Computed values

KTh2N3 (0001) surface [P-3m1], a different cut by r2SCAN+rVV10 (remark: may be polar) => E_surf 1.19 J/m²
2H-AlGaN2 with a thickness of 10 µm and a doping density of 2.9 × 10¹⁶ cm⁻³ by PBEsol => energy relative to the constituent binaries 7.9 meV/atom
Rb2Cu9S6 [P2] by r2SCAN => average volume per atom 19.4 Å^3/atom
K3Bi7Se12 [P-3] by r2SCAN+rVV10 => ΔH_f -0.60 eV per atom